ThRu2 (Fd-3m) | r²SCAN | unscreened plasma energy of free electrons 2.56 eV | lowest plasmon 11.04 eV | plasmonic quality −ε1/ε2 at 633 nm 0.07 | sunlight absorbed by an opaque piece 33 % | daylight through a 10 nm film 16 % | mean interband ε2 from 800 to 2500 nm 86
TaPt4Be3 (P4/mmm) | r²SCAN | unscreened plasma energy of free electrons 5.58 eV | least unscreened plasma energy over polarisations 4.96 eV | plasmonic quality −ε1/ε2 at 633 nm 0.08 | sunlight absorbed by an opaque piece 40 % | daylight through a 10 nm film 22 % | width of hyperbolic range 0.00 eV